Relaxed structures from a DFT study of the aqueous cleavage of the Ga-N bond of Ga(NH2)2(NH3)-NHGa(NH2)2(NH3) (a cluster model of GaN) by F⁻; 3 further explicit waters

They can include metastable forms and fragments. Learned potentials proposed many of the starting structures.

The reactants' complex (1 F, 2 Ga, 21 H, 7 N and 3 O atoms, charge -1, singlet), relaxed in B3LYP-D4 in a continuum of water:
34
pbc="F F F"
N 0.948 -1.992 -2.545
Ga 0.598 -1.697 -0.667
N -0.214 -3.015 0.481
N 2.224 -1.097 0.168
N -0.729 -0.227 -0.641
Ga -0.999 0.917 1.077
N -0.276 -0.666 2.35
N -1.643 2.511 -0.246
N 1 1.549 0.727
F 0.523 2.303 -1.998
O 1.913 0.513 -3.303
O -2.841 0.252 1.269
O -1.055 2.134 2.626
H 0.112 -2.255 -3.072
H 1.632 -2.734 -2.712
H 0.346 -3.862 0.597
H -1.135 -3.324 0.162
H 3.024 -1.076 -0.466
H 2.503 -1.67 0.967
H -1.641 -0.6 -0.914
H -0.471 0.438 -1.378
H 0.68 -0.514 2.677
H -0.301 -1.593 1.88
H -1.727 3.409 0.233
H -2.548 2.312 -0.676
H 1.025 1.998 -0.201
H 1.384 2.192 1.42
H 1.606 0.706 0.66
H 1.556 -0.39 -3.049
H 1.369 1.176 -2.793
H -0.866 -0.718 3.182
H -3.107 0.264 2.199
H -1.952 2.154 2.987
H -0.939 2.603 -1.001

The products' complex (1 F, 2 Ga, 21 H, 7 N and 3 O atoms, charge -1, singlet), relaxed in B3LYP-D4 in a continuum of water:
34
pbc="F F F"
N 0.07 0.302 2.709
Ga -0.049 1.46 1.189
N -0.692 3.273 1.167
N -1.502 0.584 0.099
N 1.624 1.346 0.263
Ga 0.325 -2.466 -0.665
N -1.325 -2.35 0.291
N 0.98 -0.795 -1.581
N 1.425 -1.928 1.126
F -0.555 -2.977 -2.356
O -0.781 3.563 -1.649
O 1.516 -3.932 -0.827
O -0.942 1.055 -2.61
H -0.832 0.1 3.144
H 0.673 0.66 3.452
H -1.598 3.398 1.623
H -0.054 3.937 1.612
H -1.375 0.771 -0.929
H -2.416 0.958 0.364
H 2.403 1.131 0.888
H 1.877 2.199 -0.238
H -2.082 -2.886 -0.134
H -1.265 -2.631 1.271
H 0.228 -0.298 -2.106
H 1.363 -0.071 -0.924
H 1.54 -2.757 1.713
H 0.958 -1.201 1.707
H 2.367 -1.59 0.916
H -0.857 2.626 -2.004
H -1.707 0.94 -3.192
H -1.537 -0.455 0.222
H 1.28 -4.411 -1.634
H -0.773 3.482 -0.654
H 1.713 -1.034 -2.254

An intermediate (1 F, 2 Ga, 21 H, 7 N and 3 O atoms, charge -1, singlet), relaxed in B3LYP-D4 in a continuum of water:
34
pbc="F F F"
N -1.416 0.68 -2.781
Ga -0.073 -0.329 -1.836
N -0.82 -1.958 -1.153
N 1.647 -0.744 -2.598
N 0.378 0.903 -0.329
Ga -0.603 0.849 1.388
N 0.766 1.2 2.841
N -2.464 0.466 1.529
N -0.085 -1.244 1.573
F -0.924 2.788 1.313
O -3.58 0.585 -1.042
O 2.93 0.483 1.326
O 3.015 -1.617 -0.309
H -1.113 1.63 -3.01
H -1.681 0.249 -3.669
H -1.825 -2.045 -1.316
H -0.386 -2.796 -1.545
H 1.595 -1.437 -3.348
H 1.364 0.777 -0.057
H 2.118 0.071 -2.998
H 0.313 1.864 -0.672
H 0.667 0.605 3.666
H 0.762 2.173 3.154
H -2.682 -0.412 2.001
H -2.98 1.203 2.013
H -0.392 -1.693 0.68
H 0.92 -1.408 1.667
H -0.544 -1.716 2.355
H -2.804 0.647 -1.676
H -3.169 0.514 -0.133
H 1.701 0.987 2.381
H 3.815 0.86 1.427
H 2.996 -0.817 0.305
H 2.554 -1.316 -1.145

An intermediate (1 F, 2 Ga, 21 H, 7 N and 3 O atoms, charge -1, singlet), relaxed in B3LYP-D4 in a continuum of water:
34
pbc="F F F"
N 0.594 0.341 2.613
Ga -0.299 1.465 1.336
N 1.594 2.33 0.714
N -2.214 0.565 1.863
N -0.607 0.794 -0.486
Ga -0.232 -1.24 -0.817
N -1.603 -1.898 0.468
N 1.156 -0.681 -2.39
N 0.234 -3.298 -1.567
F -1.574 -1.211 -2.299
O -0.904 3.232 1.718
O 1.316 -1.398 0.383
O 1.594 2.154 -2.118
H 0.006 0 3.374
H 1.423 0.758 3.039
H 1.674 2.364 -0.329
H 1.711 3.281 1.071
H -3.03 1.021 1.448
H -2.399 0.474 2.864
H -0.07 1.346 -1.161
H -1.588 0.921 -0.743
H -2.367 -2.368 -0.025
H -1.204 -2.61 1.084
H 2.038 -1.19 -2.317
H 0.757 -0.892 -3.307
H 1.234 -3.504 -1.621
H -0.158 -3.441 -2.5
H -0.183 -4.005 -0.957
H -1.815 3.209 2.042
H 2.164 2.656 -2.718
H -2.128 -0.398 1.439
H 1.115 -0.904 1.209
H 2.389 1.788 1.058
H 1.379 0.338 -2.369

The products' complex (1 F, 2 Ga, 21 H, 7 N and 3 O atoms, charge -1, singlet), relaxed in B3LYP-D4 in a continuum of water:
34
pbc="F F F"
N -0.633 0.51 2.168
Ga -0.421 1.73 0.68
N -0.746 3.622 1.065
N -1.63 1.131 -0.707
N 1.387 1.524 0.028
Ga 0.506 -2.579 -0.578
N -1.439 -1.774 -0.215
N 0.932 -0.828 -1.688
N 1.156 -1.634 1.21
F -0.259 -3.35 -2.216
O -0.275 4.83 -1.283
O 2.339 -3.16 -1.003
O 0.062 -4.184 0.466
H -1.604 0.211 2.291
H -0.351 0.914 3.064
H -0.137 3.973 1.808
H -1.702 3.791 1.39
H -1.323 1.425 -1.637
H -2.576 1.504 -0.598
H 2.052 1.307 0.773
H 1.746 2.362 -0.434
H -2.11 -2.29 -0.787
H -1.715 -1.908 0.759
H 1.731 -1.005 -2.299
H 0.146 -0.582 -2.292
H 0.506 -0.91 1.598
H 2.061 -1.183 1.066
H 1.297 -2.345 1.931
H -0.462 4.384 -0.375
H -0.324 -4.828 -0.144
H -1.549 -0.755 -0.433
H 2.477 -4.02 -0.583
H -0.298 4.099 -1.919
H 1.153 0.016 -1.106

An intermediate (1 F, 2 Ga, 21 H, 7 N and 3 O atoms, charge -1, singlet), relaxed in B3LYP-D4 in a continuum of water:
34
pbc="F F F"
N -0.413 -2.582 -0.216
Ga 0.636 -1.141 -0.959
N -0.326 -0.144 -2.291
N 2.387 -1.486 -1.697
N 1.009 0.054 0.592
Ga -0.433 1.121 1.471
N 0.022 1.865 3.172
N -2.137 1.163 0.562
N -1.055 -0.772 2.485
F 0.287 2.748 0.499
O 0.726 2.357 -2.074
O -2.939 -1.35 -0.233
O 3.26 1.093 -2.158
H -0.53 -3.342 -0.89
H 0.032 -3.01 0.6
H -0.151 -0.503 -3.232
H -1.337 -0.179 -2.155
H 2.349 -2.046 -2.552
H 1.463 -0.515 1.312
H 2.991 -2.002 -1.053
H 1.724 0.72 0.289
H 0.035 2.886 3.178
H -0.582 1.569 3.94
H -2.878 1.404 1.224
H -2.152 1.901 -0.145
H -1.167 -1.526 1.802
H -1.954 -0.666 2.961
H -0.384 -1.092 3.186
H 0.286 1.45 -2.195
H 0.575 2.557 -1.116
H -2.663 -0.411 0.011
H -2.079 -1.852 -0.184
H 2.983 0.135 -2.006
H 2.412 1.592 -2.128

An intermediate (1 F, 2 Ga, 21 H, 7 N and 3 O atoms, charge -1, singlet), relaxed in B3LYP-D4 in a continuum of water:
34
pbc="F F F"
N -2.534 0.444 -0.601
Ga -0.6 1.315 -0.97
N -0.298 1.372 1.116
N 1.39 2.107 -1.216
N 0.218 -0.61 -1.034
Ga -0.131 -1.993 0.35
N -0.99 -1.366 1.96
N 0.444 -3.771 -0.092
N 1.854 -1.551 1.238
F -1.945 -2.294 -0.534
O -1.359 3.136 -0.812
O 2.577 1.251 1.22
O -0.873 1.216 -2.926
H -3.197 0.719 -1.328
H -2.935 0.737 0.292
H -0.652 0.499 1.559
H 0.716 1.433 1.328
H 1.972 1.885 -0.379
H 1.228 -0.523 -1.164
H 1.86 1.73 -2.042
H -0.123 -0.99 -1.92
H -0.503 -1.641 2.815
H -1.949 -1.706 2.049
H 1.098 -4.179 0.578
H -0.33 -4.431 -0.185
H 2.117 -0.542 1.28
H 2.59 -2.024 0.708
H 1.913 -1.917 2.191
H -0.764 2.172 1.546
H -1.433 3.537 -1.689
H -2.47 -0.589 -0.595
H 3.287 1.595 1.779
H 1.367 3.122 -1.324
H -1.546 1.855 -3.199

A reactant or product on its own (2 Ga, 15 H and 7 N atoms, singlet), relaxed in B3LYP-D4 in a continuum of water:
24
pbc="F F F"
N -0.161 -0.317 2.131
Ga 1.356 0.377 0.97
N 2.25 1.634 2.063
N 2.482 -0.976 0.293
N 0.289 1.063 -0.552
Ga -1.104 -0.183 -1.338
N -1.693 0.752 -2.899
N -2.256 -0.452 0.192
N -0.388 -1.879 -1.825
H -0.402 0.331 2.886
H 0.068 -1.213 2.569
H 3.05 2.081 1.611
H 1.652 2.385 2.413
H 3.032 -1.467 1
H -2.838 -1.287 0.097
H 2.002 -1.683 -0.264
H 0.93 1.347 -1.298
H -2.052 1.689 -2.703
H -2.434 0.265 -3.408
H -2.904 0.325 0.345
H -1.021 -0.449 1.523
H -0.051 -2.433 -1.036
H 0.375 -1.839 -2.503
H -0.183 1.927 -0.266

A reactant or product on its own (2 Ga, 15 H and 7 N atoms, singlet), relaxed in B3LYP-D4 in a continuum of water:
24
pbc="F F F"
N 1.193 3.138 -1.044
Ga 0.657 1.326 -0.771
N 1.098 -0.066 -2.039
N -1.391 1.333 -1.11
N 0.898 0.648 0.973
Ga -0.154 -0.859 1.417
N 0.167 -1.595 3.143
N -2.022 -0.688 0.94
N 0.41 -2.149 -0.096
H 2.039 3.384 -0.526
H 1.376 3.372 -2.022
H 2.105 -0.148 -2.2
H 0.681 0.081 -2.961
H -1.657 1.137 -2.078
H -1.828 2.221 -0.85
H -1.791 0.585 -0.495
H 0.941 1.36 1.704
H -0.374 -2.436 3.354
H 1.145 -1.813 3.34
H -2.492 -1.59 0.828
H -2.561 -0.182 1.648
H 0.634 -1.551 -0.93
H 1.246 -2.69 0.136
H -0.319 -2.817 -0.36

A reactant or product on its own (1 F, 1 Ga, 7 H and 3 N atoms, singlet), relaxed in B3LYP-D4 in a continuum of water:
12
pbc="F F F"
N -0.757 1.535 0.93
Ga -0.195 -0.149 0.32
N -1.342 -1.14 -0.786
N 1.51 0.146 -0.755
F 0.635 -1.158 1.661
H -1.753 1.583 1.147
H -0.253 1.869 1.753
H -2.303 -1.194 -0.444
H -1.03 -2.097 -0.959
H 2.237 0.606 -0.197
H 1.344 0.736 -1.577
H 1.906 -0.737 -1.093

A reactant or product on its own (1 Ga, 9 H and 4 N atoms, singlet), relaxed in B3LYP-D4 in a continuum of water:
14
pbc="F F F"
N -1.392 -1.017 0.967
Ga -0.274 0.193 0.002
N -0.134 1.845 0.919
N -0.364 0.475 -1.884
N 1.524 -0.854 0.101
H -2.313 -0.624 1.174
H -1.563 -1.897 0.476
H 0.552 2.497 0.537
H 0.047 1.769 1.921
H -0.541 -0.38 -2.415
H -1.099 1.134 -2.151
H 2.293 -0.332 -0.329
H 1.468 -1.755 -0.386
H 1.796 -1.055 1.067
